Simulation summary

At the HSE06 level, U2Sn2S7 in Imm2, orthorhombic (remark: HSE06 closes the semilocal gap, though in our runs on magnetic salts it nearly always widened so narrow a gap, so its electrons may have settled in another state) shows a calculated band gap of 0.00 eV.

At the r²SCAN level, Mg2Ru2In in Cmmm, orthorhombic shows a nearest neighbours (Ru–Ru) of 2.56 Å, a nearest neighbours (Mg–Ru) of 2.72 Å and a nearest neighbours (Ru–In) of 2.79 Å.

At the r²SCAN level, Ca2Zn3 in Immm shows an elastic constant (C11) of 98.8 GPa, an elastic constant (C12) of 37.5 GPa, an elastic constant (C13) of 17.5 GPa, an elastic constant (C22) of 70.1 GPa, an elastic constant (C23) of 24.5 GPa and an elastic constant (C33) of 79.0 GPa.

At the r2SCAN+U+rVV10 level, C10H32CoN6O16S2 in P-1, triclinic shows a nearest neighbours (H–O) of 0.98 Å, a nearest neighbours (N–H) of 1.02 Å, a nearest neighbours (H–C) of 1.08 Å, a nearest neighbours (N–C) of 1.32 Å, a nearest neighbours (O–S) of 1.48 Å and a nearest neighbours (Co–O) of 2.07 Å.

At the r²SCAN level, BaPt2P3 in P21/c, monoclinic shows a mean Bader basin volume (Ba) of 28.2 Å³, a mean Bader basin volume (Pt) of 25.5 Å³ and a mean Bader basin volume (P) of 18.9 Å³.

According to r²SCAN, Mg3RhPd2In3 in P-62m, hexagonal has a field gradient Vzz (In) of -10.6 ×10²¹ V/m², a field gradient's asymmetry (In) of 0.40, a quadrupole coupling size (In) of 198 MHz and a highest NQR line (In) of 32.5 MHz.

According to r²SCAN, Ba2Au7Zn in P-4m2, tetragonal has a calculated band gap of 0.00 eV.

At the r²SCAN level, Pd2Pt3 in I4/mmm, tetragonal shows a states at the Fermi level per eV per atom of its element (Pd 4d) of 1.43 and a states at the Fermi level per eV per atom of its element (Pt 5d) of 1.52.

At the r2SCAN+rVV10 level, BaYAgTe2Se in C2/m shows an electron mass (along b) of 0.32 m_e, an electron mass (at 9° from the normal to the bc plane) of 0.96 m_e and an electron mass (at 9° from c) of 2.0 m_e.

At the r²SCAN level, MoCr5Si2 in P-4m2, tetragonal shows a nearest neighbours (Cr–Cr) of 2.26 Å, a nearest neighbours (Mo–Cr) of 2.32 Å and a nearest neighbours (Cr–Si) of 2.55 Å.

At the r²SCAN level, Y6Zn5Al in Cmmm, orthorhombic (remark: metallic, and in good metals electrons carry most of the heat) shows a bulk over shear modulus of 1.64, a longitudinal sound speed of 4.69 km/s, a transverse sound speed of 2.72 km/s, a mean sound speed of 3.02 km/s, a Debye temperature of 317 K and a minimum lattice thermal conductivity of 0.70 W/(m K).

At the r²SCAN level, KScS2 in R-3m, rhombohedral shows a bulk over shear modulus of 1.54, a longitudinal sound speed of 6.11 km/s, a transverse sound speed of 3.61 km/s, a mean sound speed of 4.00 km/s, a Debye temperature of 418 K and a minimum lattice thermal conductivity of 0.92 W/(m K).

At the r²SCAN level, Pt2Zn3 in C2/m, monoclinic shows a reflectance (450 nm) of 48 %, a reflectance (550 nm) of 53 %, a reflectance (633 nm) of 55 % and a reflectance (650 nm) of 56 %.

At the r²SCAN level, CaZr2Zn3 in P4/mmm, tetragonal shows an interband ε2 (0.5 eV) of 37, an interband ε2 (0.75 eV) of 42, an interband ε2 (1 eV) of 24, an interband ε2 (1.25 eV) of 25, an interband ε2 (1.5 eV) of 28 and an interband ε2 (2 eV) of 19.

At the r²SCAN level, MgTi2In3 in P4/mmm shows a states at the Fermi level per eV per atom of its element (Ti 3d) of 1.01, a states at the Fermi level per eV per atom of its element (In 5s) of 0.037 and a states at the Fermi level per eV per atom of its element (In 5p) of 0.21.

According to r2SCAN+rVV10, CsRb2YBr6 in P21/c, monoclinic has an electron mass (along b) of 2.8 m_e, an electron mass (at 10° from a) of 3.7 m_e and an electron mass (at 10° from the normal to the ab plane) of 4.0 m_e.

According to r²SCAN, Zr2Sn in Pnma, orthorhombic has a bulk modulus of 111 GPa.

According to r²SCAN, W3Mo9Ge4 in Pm, monoclinic has a volume of 15.1 Å³ per atom.

At the r²SCAN level, TaMn2Pt9 in P4/mmm, tetragonal shows a field gradient Vzz (Ta) of -2.61 ×10²¹ V/m², a field gradient's asymmetry (Ta) of 0.00, a quadrupole coupling size (Ta) of 200 MHz, a highest NQR line (Ta) of 42.9 MHz, a field gradient Vzz (Mn) of 0.43 ×10²¹ V/m² and a field gradient's asymmetry (Mn) of 0.00.

According to r²SCAN, YPdCuZn in R3m has an absorption of a small sphere in water (400 to 700 nm) of 28 μm²/μm³ and an absorption of a small sphere in water (700 to 1350 nm) of 3.8 μm²/μm³.

At the r2SCAN+U level, CrPaTiO6 in P-31c, trigonal shows a sizes of spin moments (with spin-orbit coupling, Cr) of 2.52 μB and a net spin moment (with spin-orbit coupling) of 3.00 μB per formula unit.

At the r²SCAN level, AgSe2 in Pnnm, orthorhombic shows an elastic constant (C44) of 12.6 GPa, an elastic constant (C55) of 15.5 GPa and an elastic constant (C66) of 24.2 GPa.

At the r²SCAN level, half-Heusler HoPtBi shows a states at Fermi level with spin-orbit coupling of 0.03 per eV per atom.

At the r2SCAN+rVV10 level, CuSeO4·5H2O in P-1 shows a mean electron mass of 37.00 electron masses.

At the r²SCAN level, BaPtSi in P21/c, monoclinic shows a states at the Fermi level per eV per atom of its element (Ba 5d) of 0.35, a states at the Fermi level per eV per atom of its element (Pt 5d) of 0.20 and a states at the Fermi level per eV per atom of its element (Si 3p) of 0.41.

At the r2SCAN+U level, FeRh2IrO8 in Cmmm shows an electrons per atom (filled shells, O 2p) of 4.9 and a band centre from the Fermi level (filled shells, O 2p) of -4.39 eV.

At the r²SCAN level, Nb3Ru in Fm-3m, cubic shows a mean Bader charge (Nb) of 0.49 e and a mean Bader charge (Ru) of -1.46 e.

At the r²SCAN level, Rb3K2TlF6 in C2/m, monoclinic shows a distance to the next valence band of 1.48 eV.

At the r²SCAN level, Zr2NiAu3Al2 in P3m1, trigonal shows a states at Fermi level with spin-orbit coupling of 0.44 per eV per atom.

At the r²SCAN level, Zn7(SO4)2(OH)10 in P-1, triclinic shows a mean Bader basin volume (Zn) of 9.7 Å³, a mean Bader basin volume (H) of 2.0 Å³, a mean Bader basin volume (S) of 3.5 Å³ and a mean Bader basin volume (O) of 14.5 Å³.

According to r²SCAN, DyAuPb in F-43m, cubic has an energy of formation of -0.83 eV per atom.

At the r²SCAN level, Na3CrTi2S6 in C2/m shows a calculated band gap of 0.00 eV.